DFT results

Q: What does rev-vdW-DF2 give for Mo(C2H5)F4 on Mo(110) (remark: some starts fell apart, so it may be short-lived)?
A: The shortest Mo-Mo bond length at the adsorbate/surface interface is 2.51 angstrom, the shortest adsorbate-to-substrate C–Mo bond distance is 2.31 angstrom, the shortest adsorbate-to-substrate H–Mo bond distance is 2.01 angstrom, the shortest adsorbate-to-substrate F–Mo bond distance is 2.10 angstrom, the length of the Mo–C bond in the adsorbed state is 2.53 angstrom and the length of the C–H bond in the adsorbed state is 1.16 angstrom.